According to r²SCAN+D3(BJ), a neutral H interstitial in YSb4Te7 in P-3m1, no. 164 (simulation box of 36 atoms) has a maximum displacement of a host atom from its unrelaxed position of 0.716 Å.

According to rev-vdW-DF2, a 2D sheet of hafnium tin platinum selenide (HfSnPtSe6) has a calculated largest gap near EF of 0.896 eV and a calculated occupied-unoccupied gap of 0.896 eV.

According to HSE12, the (0001) surface of VSn2 in P6222 (7.3 Å film) has a magnetic moment per atom of 0.98 Bohr magnetons per atom.

According to GGA-PBEsol, the (110) surface of potassium gold carbide (KAuC2) in P4/mmm, no. 123 (film 12.0 angstroms in thickness) has a surface energy of 0.15 J/m².

At the GGA-PBEsol level, WMoRh2 in I4/mmm shows a N(E) within ~0.4 eV of EF of 0.599 states/eV per atom.

According to LDA, a N dopant on a S site (site 2 of 2) in TaW3S2Se6 in P3m1, no. 156 (on 1 of 6 sublattice sites) has a N(E) within ~0.4 eV of EF of 0.255 states/eV per atom.

According to r²SCAN, the Sr-Au-Zn-Sn compound SrAuZn2Sn in I4mm, no. 107 has a calculated electronic band gap of 0.00 eV.

According to r²SCAN+D3(BJ), Pt3Se4Te2 in Cm, no. 8 has a unit-cell parameter a of 12.27 Å, a b of 3.849 Å, a length of lattice vector c of 8.410 Å, a density of 9.704 g cm⁻³, an average distance from each atom to its closest neighbor of 2.560 Å and a conventional-cell β of 94.87 °.

According to PET-OMAD-S (machine-learned potential), an Al dopant on a Si site in Zn2GeSiAs4 in I-42m, no. 121 (on 1 of 4 sublattice sites) has an energy of substitution of -0.41 eV.

According to WC, the (10-10) surface of hexagonal Ni3Sn (film 4.5 angstroms in thickness) has a N(E) within ~0.2 eV of EF of 1.696 states/eV per atom.

At the HSE level, a neutral H interstitial in radium yttrium molybdenum oxide (Ra2YMoO6) in Fm-3m, no. 225 (simulation box of 30 atoms) shows a N(E) within ~0.4 eV of EF of 0.262 states/eV per atom.

At the r²SCAN level, the Sr-Zn compound SrZn2 in P6/mmm, no. 191 shows a unit-cell parameter a of 4.491 Å and a length of lattice vector c of 4.304 Å.

According to r²SCAN+rVV10+SOC, a sheet of PtVMoSe6 in Cm (2 layers) has a vacuum work function of 5.65 eV.

According to PBEsol+D3(BJ), a neutral B vacancy in Ga2AlBAs4 in R3m (72-atom cell, from the pure elements) (remark: doubtful: it includes the strain energy of another functional's geometry) has a formation enthalpy of 0.33 eV.

According to SG4, a thin film exposing the (010) face of indium germanide (In5Ge) (approx. thickness 8 Å, Sn instead of the outermost In) (remark: doubtful) has a vacuum work function of 3.66 eV.

According to GGA-PBEsol, the (100) surface of Sr2ZnPAs in Cmc21, no. 36 (film 4.2 angstroms in thickness) has an average distance from each atom to its closest neighbor of 2.589 Å, a slab thickness d between the centres of the outermost atoms of 4.030 Å and a smallest interatomic separation of 2.343 Å.

At the HSE level, cesium rubidium chromium selenide (CsRb2Cr3Se6) in Cm, no. 8 shows a density of 5.083 g cm⁻³, an average distance from each atom to its closest neighbor of 2.785 Å, a unit-cell parameter a of 6.691 Å, a b of 11.59 Å, a length of lattice vector c of 8.177 Å and a conventional-cell β of 105.8 °.

According to MACE-MPA-0 (machine-learned potential), the Pt-Pd-Cu compound Pt3Pd2Cu in P-3m1, no. 164 has a K0 of 202 GPa.

At the GGA-PBEsol level, a thin film exposing the (100) face of Fe-Co-Ni compound Fe2Co3Ni2 (~8 Å thick, indexed on the ordered crystal's axes, outermost Fe replaced by Cu) shows a vacuum work function of 4.59 eV.

At the r²SCAN level, the (100) surface of TiVGe in Pnma (9.9 Å film) (remark: doubtful: the cells may be in different spin or electronic states, so their differences needn't come from the stated change) shows a surface energy of 2.82 J/m².

According to HSE, Sr substituting for Sc in AlB2-type ScB2 in P6/mmm (25% Sr) has a N(E) within ~0.4 eV of EF of 0.224 states/eV per atom.

According to r²SCAN, Si6Ge5Sn in Pm, no. 6 has a unit-cell parameter a of 6.898 Å, a b of 3.978 Å and a length of lattice vector c of 9.743 Å.

At the HSE level, strontium platinum silicide (SrPt3Si2) in P63/mmc, no. 194 (remark: doubtful: it includes the strain energy of another functional's geometry) shows a formation energy from the elements of -0.94 eV per atom.

At the GGA-PBEsol level, the (110) surface of Lu2ZrO5 in Cmcm (7.6 Å film) shows an IP of 5.61 eV.